First-principles data

CoGe [#62], -3% biaxial (010) strain at constant perpendicular cell length by HSE06 -> density of states within about 0.2 eV of the Fermi level 0.398 states/eV per atom, energy relative to the unstrained cell 35.25 meV/atom, mean in-plane stress, positive in tension -16.06 GPa
Au5Li [#123] by r²SCAN -> volume 17 Å³ per atom
CdZn3Se3Te [Cm] by HSE06 -> lattice constant a 15.57 Å, lattice constant b 4.163 Å, lattice constant c 7.249 Å, density 5.372 g/cm³, mean distance to the nearest neighbour 2.535 Å, β of the conventional cell 117.7 °
Ti2RhPdGa2 [P-6m2] by r²SCAN -> resistivity times mean free path, ρλ (along c) 8.439 10⁻¹⁶ Ω m²
ZrAsSe [#12] by AM05 -> density of states within about 0.4 eV of the Fermi level 0.212 states/eV per atom
KAl2NbO6 [#12] by r²SCAN -> mean distance from the Al site to its first shell of neighbours 2.185 Å
NaCd2AlSe3S [#8] by r²SCAN -> lowest optical phonon at the zone centre (negative if imaginary) 51.39 cm⁻¹, mean electronic relative permittivity 5.113, long-wavelength refractive index (mean over directions) 2.261
epsilon-TiO by HSE06 -> calculated band gap 0.0 eV
MgZn3S3Te [#156] by r²SCAN (remark: without LO-TO splitting) -> top optical phonon 369 cm⁻¹
chalcopyrite CdSnAs2 [I-42d], -1.5% biaxial strain in the (100) plane, other dimensions held by r²SCAN (remark: doubtful: the gap is so narrow that the bands may be crossed or inverted) -> calculated band gap 0.0 eV [lab value: unstrained CdSnAs2 (chalcopyrite, I-42d): band gap = 0.26 eV (0 K)]
KFeO6Cl [#149] by PBEsol (remark: without LO-TO splitting) -> top optical phonon 785 cm⁻¹
Cu2CdHfSe2Te2 [#42] by r2SCAN+D3(BJ) -> energy of formation -0.5 eV per atom